* gaseous PtOCl2, name: dichlorooxoplatinum: binary-encounter-Bethe (BEB) theory on Hartree-Fock orbitals with an ωB97M-V threshold (remark: not checked against measurements; its ionization threshold is unsure; Hartree-Fock's electronic state may differ from DFT's; a ground state's spin is unsure) 12 eV total electron ionisation (EI) cross-section 0.0741 Å², 15 eV total electron ionisation (EI) cross-section 1.07 Å², 20 eV total electron ionisation (EI) cross-section 3.54 Å², 30 eV total electron ionisation (EI) cross-section 7.29 Å², 50 eV total electron ionisation (EI) cross-section 10.6 Å², 70 eV total electron ionisation (EI) cross-section 11.5 Å²
* gaseous SiMe2Br2, name: dibromodimethylsilane: binary-encounter-Bethe (BEB) theory on Hartree-Fock orbitals with an ωB97M-V threshold (remark: not checked against measurements) 12 eV total electron ionisation (EI) cross-section 0.483 Å², 15 eV total electron ionisation (EI) cross-section 2.46 Å², 20 eV total electron ionisation (EI) cross-section 6.47 Å², 30 eV total electron ionisation (EI) cross-section 11.8 Å², 50 eV total electron ionisation (EI) cross-section 15.7 Å², 70 eV total electron ionisation (EI) cross-section 16.2 Å²
* gaseous Si(iBu)Cl3, name: trichloro(isobutyl)silane: binary-encounter-Bethe (BEB) theory on Hartree-Fock orbitals with an ωB97M-V threshold (remark: not checked against measurements) 12 eV total electron ionisation (EI) cross-section 0.130 Å², 15 eV total electron ionisation (EI) cross-section 1.71 Å², 20 eV total electron ionisation (EI) cross-section 6.72 Å², 30 eV total electron ionisation (EI) cross-section 14.1 Å², 50 eV total electron ionisation (EI) cross-section 20.3 Å², 70 eV total electron ionisation (EI) cross-section 21.6 Å²
* gaseous MoF4, name: molybdenum tetrafluoride: binary-encounter-Bethe (BEB) theory on Hartree-Fock orbitals with an ωB97M-V threshold (remark: not checked against measurements; Hartree-Fock's electronic state may differ from DFT's) 12 eV total electron ionisation (EI) cross-section 0.127 Å², 15 eV total electron ionisation (EI) cross-section 0.327 Å², 20 eV total electron ionisation (EI) cross-section 0.862 Å², 30 eV total electron ionisation (EI) cross-section 3.11 Å², 50 eV total electron ionisation (EI) cross-section 5.60 Å², 70 eV total electron ionisation (EI) cross-section 6.76 Å²
* gaseous LaCl2Br, name: bromodichlorolanthanum: binary-encounter-Bethe (BEB) theory on Hartree-Fock orbitals with an ωB97M-V threshold (remark: not checked against measurements; Hartree-Fock's electronic state may differ from DFT's) 12 eV total electron ionisation (EI) cross-section 0.345 Å², 15 eV total electron ionisation (EI) cross-section 2.84 Å², 20 eV total electron ionisation (EI) cross-section 6.77 Å², 30 eV total electron ionisation (EI) cross-section 11.2 Å², 50 eV total electron ionisation (EI) cross-section 14.6 Å², 70 eV total electron ionisation (EI) cross-section 15.0 Å²
* gaseous MnBr3, name: manganese tribromide: binary-encounter-Bethe (BEB) theory on Hartree-Fock orbitals with an ωB97M-V threshold (remark: not checked against measurements; its ionization threshold is unsure; Hartree-Fock's electronic state may differ from DFT's) 12 eV total electron ionisation (EI) cross-section 0.647 Å², 15 eV total electron ionisation (EI) cross-section 2.87 Å², 20 eV total electron ionisation (EI) cross-section 6.39 Å², 30 eV total electron ionisation (EI) cross-section 10.7 Å², 50 eV total electron ionisation (EI) cross-section 13.8 Å², 70 eV total electron ionisation (EI) cross-section 14.1 Å²
* gaseous InMe2F, name: fluorodimethylindium: binary-encounter-Bethe (BEB) theory on Hartree-Fock orbitals with an ωB97M-V threshold (remark: not checked against measurements) 12 eV total electron ionisation (EI) cross-section 0.263 Å², 15 eV total electron ionisation (EI) cross-section 0.845 Å², 20 eV total electron ionisation (EI) cross-section 3.03 Å², 30 eV total electron ionisation (EI) cross-section 6.21 Å², 50 eV total electron ionisation (EI) cross-section 9.35 Å², 70 eV total electron ionisation (EI) cross-section 10.3 Å²
* gaseous CH2(SiH3)2, name: 1,3-disilapropane: binary-encounter-Bethe (BEB) theory on Hartree-Fock orbitals with an ωB97M-V threshold (remark: not checked against measurements) 12 eV total electron ionisation (EI) cross-section 0.130 Å², 15 eV total electron ionisation (EI) cross-section 1.40 Å², 20 eV total electron ionisation (EI) cross-section 4.21 Å², 30 eV total electron ionisation (EI) cross-section 8.16 Å², 50 eV total electron ionisation (EI) cross-section 10.8 Å², 70 eV total electron ionisation (EI) cross-section 11.1 Å²